First-principles data

Task: estimate the BEEF-vdW on rev-vdW-DF2 geometries result for an ordered monolayer of the phosphonic acid C18H39O3P (R-PO(OH)2 → RPO3* + H2, R = octadecyl) on unmodified copper (111) (Γ = 4.55 molecules nm⁻², 1/cell) (remark: not checked against measurements).
Answer: reaction energy per molecule (from the uncoated surface and the gas, negative if favourable) -1.32 eV and work function of the uncoated surface 4.98 eV